First-principles data

Q: What does r2SCAN+rVV10 with HSE06's edges give for hafnium tin oxide (Hf3SnO8) in P-1, #2 (partner: Al(111), face: (1 0 0))?
A: The n-type Schottky barrier height with Al(111) (r2SCAN+rVV10, HSE06 band edges) is 1.05 eV and the hole Schottky barrier at the Al(111) contact from r2SCAN+rVV10 with HSE06 band edges is 3.98 eV.